DFT results

A zirconium–zinc defect pair (Zr_{Al}–Zn_{Al}) in alpha-alumina (charge -1, spin 1/2, about C1 symmetry, nucleus: Al with 6 O at 1.81 to 2.00 Å, 3.29 Å from the atom with the most spin) was studied in r2SCAN on HSE06 geometries (remark: the isotropic part lacks core polarization), where its isotropic ²⁷Al hyperfine coupling a equals 15.8 MHz and its axial ²⁷Al hyperfine coupling b (A∥ = a + 2b) equals 0.79 MHz.